Simulation summary

At the DFT (r2SCAN) level, orthorhombic Hf4Zn3Ga [Pmm2] shows a reflectivity (450 nm) of 38 %, a reflectivity (550 nm) of 42 %, a reflectivity (633 nm) of 48 % and a reflectivity (650 nm) of 50 %.
According to DFT (r2SCAN), FeNi3 [Pmmm] has a reflectivity (450 nm) of 65 %, a reflectivity (550 nm) of 64 %, a reflectivity (633 nm) of 65 % and a reflectivity (650 nm) of 65 %.
At the DFT (r2SCAN) level, HfAg2Zn9 [R-3m] shows a reflectivity (450 nm) of 59 %, a reflectivity (550 nm) of 58 %, a reflectivity (633 nm) of 58 % and a reflectivity (650 nm) of 58 %.
At the DFT (r2SCAN) level, tetragonal ZnGa2 [I4/mmm] shows a reflectivity (450 nm) of 92 %, a reflectivity (550 nm) of 92 %, a reflectivity (633 nm) of 92 % and a reflectivity (650 nm) of 92 %.